{"formula": "Rh-Ni compound Rh8Ni", "sg": "I4/mmm", "xc": "DFT-PBEsol", "average DOS within approximately ±0.2 eV of the Fermi level [states/eV per atom]": 1.518, "VRH shear modulus G [GPa]": 155.4, "isotropic Young's modulus in the Voigt–Reuss–Hill (VRH) scheme [GPa]": 394.9, "stiffness matrix element C11 [GPa]": 517.2, "stiffness matrix element C12 [GPa]": 135.7, "stiffness matrix element C13 [GPa]": 209.9}